Simulation summary

methylated amorphous SiO$_2$ with 2.8 Si-CH$_3$/nm² and 1.4 OH/nm² (model of SiOCH), reaction C3H9OSi* + H* → C3H10OSi at a full inhibitor layer of (diethylamino)trimethylsilane (bound by SiMe3(NEt2) + H* → SiC3H9* + C4H11N; 0.7 per nm²), simulation cell cross-section 1.45 nm² by HSE06-D3(BJ)//r2SCAN+rVV10 (remark: r2SCAN+rVV10 missed its lab check on layers' densities and losses; from a constrained structure, not a true saddle; one patch of a glass that a learned potential made; the products lie above the transition state; the saddle may be that of another motion; the slab may have a lower form) -> activation barrier 5.83 eV
dimer-reconstructed Si(100)-(2×1) surface with each dimer atom capped by one H, etch step (*Si)2SiF2 + HF(g) + NH3(g) → (*Si)SiF3 + *SiH + NH3(g) (HF breaking the Si-Si back bond, with NH3 as the proton's relay; once the site has reacted with 1 HF), 1.18 nm^2 surface supercell by ωB97M-V//r2SCAN+rVV10 with a CCSD(T) cluster correction (remark: r2SCAN+rVV10 missed its lab check on barriers) -> barrier height measured from the adsorbed state 0.69 eV, E$_{TS}$ − E$_{separated}$ reactants -0.18 eV, barrier for the reverse step, starting from the adsorbed products 1.33 eV